First-principles data

B2GP-PLYP-D3(BJ)//ωB97X-D3(BJ) predicts that the gas-phase reaction e + SnH2(NH2) → NH2⁺ + SnH2 + 2e (remark: not checked against measurements) has a 0 K thermochemical threshold energy of 13.13 eV.
ωB97M-V//ωB97X-D3(BJ) predicts that the gas-phase ion-pair formation e⁻ + SnMe3(dmae) → SnMe3⁻ + dmae⁺ (rearranged) + e⁻ (dmae: 2-dimethylaminoethoxo) (remark: not checked against measurements) has a 0 K thermochemical threshold energy of 6.91 eV.